Simulation summary

formula & symmetry & case & theory & electron band mass [m₀] \\
\hline
CsLuS$_2$O$_8$ & C2/m & (100) biaxial strain, ε$_∥$ = +1.5%, ε$_⊥$ = 0 & r²SCAN & 0.54 \\